[r2SCAN with the RPA's correction] rhombohedral Mo2RuTi2 [R-3m]: average vacancy-set energy with RPA correction = 3.35 eV
[r2SCAN with the RPA's correction] TaNiPd2 [I4/mmm]: average vacancy-set energy with RPA correction = 2.13 eV
[r2SCAN with the RPA's correction] tetragonal AlHf [P4/mmm]: average vacancy-set energy with RPA correction = 1.85 eV
[r2SCAN with the RPA's correction] orthorhombic ReSc2Si2 [Immm]: average vacancy-set energy with RPA correction = 2.69 eV
[r2SCAN with the RPA's correction] CsCl-type PdY: average vacancy-set energy with RPA correction = 1.26 eV
[r2SCAN with the RPA's correction] TiNiSi [P-62m]: average vacancy-set energy with RPA correction = 1.84 eV
[r2SCAN with the RPA's correction] cubic BeNi [Pm-3m]: average vacancy-set energy with RPA correction = 1.06 eV
[r2SCAN with the RPA's correction] ScPd [Pm-3m]: average vacancy-set energy with RPA correction = 1.42 eV